First-principles data

The (0001) surface of HfTi2SbN2 (space group P63/mmc) was studied in DFT-r2SCAN, where its γ_surf equals 0.84 J/m². Within DFT-HSE06, FeIn₂CrO₆ (space group R3) is found to have a cell volume per atom of 11.2 Å³ per atom. Within r²SCAN+rVV10, tetragonal TlS (space group I4/mcm) is found to have a mean surface energy of the equilibrium morphology of 0.39 J/m², a percentage of total facet area from the dominant form in the equilibrium morphology of 34 %, a particle flatness (Wulff model) of 1, an elongation ratio of the Wulff shape of 1.64, a sphericity of the Wulff shape of 0.93 and a formation energy E_f of 5 nm NPs of -0.249 eV atom⁻¹. Mg₇HfSn₇GeF₄₈ (space group R3) was studied in DFT-r2SCAN, where its cell volume per atom equals 13.8 Å³ per atom. The (001) surface of Ca4Cd3ZnHf8O24 (space group Pm) was studied in DFT-r2SCAN, where its γ_surf equals 1.43 J/m². BeP2O6 (space group C2/m) was studied in r²SCAN+rVV10, where its formation energy equals -2.50 eV atom⁻¹. Mg₂AsBr (space group I4̄2d) was studied in DFT-r2SCAN, where its theoretical energy gap equals 2.02 eV. Ga₆GeIO₁₃F₃ (space group Cm) was studied in optB86b-vdW, where its formation energy equals -1.71 eV atom⁻¹. Ti10NbV17S48 (space group C2/m) was studied in DFT-r2SCAN, where its theoretical energy gap equals 0.00 eV. Within DFT-r2SCAN, MnSc3Zr4N8 (space group C222) is found to have a largest atom-resolved magnetic moment of 4.03 Bohr magnetons, a spontaneous magnetization of 0.00 T, an abs((N_↑ − N_↓)/(N_↑ + N_↓)) at EF of 0.00 % and a FM stabilisation energy against the most favourable competing order of -12 meV per magnetic atom. ordered CdTe₀.₅Se₀.₅ (space group P4̄m2) was studied in r²SCAN+rVV10, where its density equals 5.71 g/cm3, its energy relative to the most stable decomposition products equals 15 meV atom⁻¹ and its energy of cohesion equals 2.57 eV atom⁻¹. Re₆GaAs₁₃ (space group R3m) was studied in DFT-r2SCAN, where its shear elastic modulus equals 120 GPa and its E equals 294 GPa. Within r²SCAN+rVV10, Ba2VSe4 (space group P21/m) is found to have a cell volume per atom of 30.1 Å³ per atom. Na₆Cu₇O₁₄ (100) (space group C2/m) was studied in DFT-r2SCAN, where its workfunction equals 5.84 eV. Sr2P7Br (space group P213) was studied in DFT-HSE06, where its theoretical energy gap equals 2.83 eV. PbSe (space group Cmcm) was studied in DFT-r2SCAN, where its vertical energy spacing from the valence band edge to the next band below equals 0.84 eV. The point defect Hᵢ in LaPrNi₈Ru₂ (space group Pmmm) was studied in DFT-r2SCAN (remark: 4f moments left out), where its binding energy of an extra hydrogen atom to the host lattice equals 0.08 eV, its effective volume of one added hydrogen atom equals -0.4 Å^3 and its change in total magnetization of the cell upon insertion of one H atom equals -1.26 Bohr magnetons. Within DFT-r2SCAN, TaReIr2 (space group Pmm2) is found to have a shear elastic modulus of 184 GPa and an E of 469 GPa. Ga₇As₃O₁₈ (space group P1̄) was studied in r²SCAN+rVV10, where its formation energy equals -1.82 eV atom⁻¹. NaHTeOF₆ (space group P1) was studied in r²SCAN+rVV10, where its shear elastic modulus equals 8 GPa and its E equals 20 GPa. Within r²SCAN+rVV10, the (101) surface of Zn2SiO4 (space group I-42d) is found to have a γ_surf of 1.32 J/m². Within r²SCAN, against HSE06's band edges, the point defect P_{S} in K₃Y₃AgMg₄GaSe₃S₉ (space group P3) is found to have an acceptor ionisation energy (EA − EV) of 0.93 eV and a min(ET − EV, EC − ET) for the deepest defect level of 0.93 eV. Within DFT-r2SCAN, ZrCuSiAs-type LaZnAsO (space group P4/nmm) is found to have a density of 6.43 g/cm3, an energy relative to the most stable decomposition products of -130 meV atom⁻¹ and an energy of cohesion of 4.86 eV atom⁻¹. NdZnPO (space group R-3m) was studied in DFT-r2SCAN, where its formation energy equals -2.03 eV atom⁻¹.